## fergusonite YNbO4 (010), d_slab = 16.4 Å
DFT (r2SCAN) results
surface formation energy: 1.30 J m-2

## hexagonal GaP (10-10), d_slab = 6.6 Å
DFT-PBEsol results
surface formation energy: 0.73 J m-2
measured: GaP (F-43m): surface energy = 1.5 J/m² (single crystal, (110) face, indentation bend fracture)

## Ru (Fm-3m), (001) surface, 21.0 Å film
DFT-PBE results
surface formation energy: 2.94 J m-2

## L10 CuNi (110) (P4/mmm, No. 123), d_slab = 15.7 Å
PET-OMat-S (machine-learned potential) results
surface formation energy: 2.04 J m-2

## O1 Zn1 (10-10), d_slab = 11.2 Å
DFT (LDA) results
surface formation energy: 1.42 J m-2

## beta-NaS (11-20), d_slab = 6.8 Å
DFT-PBE results
surface formation energy: 0.39 J m-2

## Ag1 Cu1 (001) (C2/m, No. 12), d_slab = 4.3 Å
DFT-PBEsol results
surface formation energy: 1.30 J m-2

## S1 Se1 Sn2 (100) (Pmn2_1, No. 31), d_slab = 6.2 Å
SevenNet-0 (machine-learned potential) results
surface formation energy: 0.31 J m-2

## CuPt-ordered GaAlAs2 (R3m), (11-20) surface, 4.1 Å film
DFT-PBE results
surface formation energy: 0.51 J m-2

## MnP-type PdSi (Pnma), (001) surface, 6.0 Å film
DFT-PBE results
remark: doubtful: it includes the strain energy of another functional's geometry
surface formation energy: 1.52 J m-2

## L10 NiFe (P4/mmm), (110) surface, 10.7 Å film
rVV10 results
remark: doubtful: it includes the strain energy of another functional's geometry
surface formation energy: 2.59 J m-2

## Ge2 Mo1 Si4 W2 (100) (Fmm2, No. 42), d_slab = 4.6 Å
PET-OMAD-S (machine-learned potential) results
surface formation energy: 1.98 J m-2

## Ge1 Sn1 Te2 (110) (P4/mmm, No. 123), d_slab = 9.1 Å
DFT (LDA) results
remark: doubtful: it includes the strain energy of another functional's geometry
surface formation energy: 0.39 J m-2

## MgZn3O4 (P3m1), (11-20) surface, 8.1 Å film
MACE-MPA-0+D3(BJ) (machine-learned potential) results
surface formation energy: 1.37 J m-2

## C1 Ge1 Si1 Sn1 (11-20) (P3m1, No. 156), d_slab = 3.7 Å
DFT-PBEsol results
surface formation energy: 0.85 J m-2

## Co1 Ni1 Si2 (110) (Pmm2, No. 25), d_slab = 8.7 Å
PET-OMat-S (machine-learned potential) results
surface formation energy: 1.16 J m-2